DFT results

compound, space group, case, method, volume per atom [Å³ per atom]
ScInN2, No. 156, biaxially strained by -1.5% in the (0001) plane, r²SCAN, 15
WFePtNi, P4mm, -, GGA-PBE, 14